1. hexagonal YTe [P6_3/mmc, #194], (11-20) surface, 8.5 Å thick film: PBE surface energy 0.7 J/m^2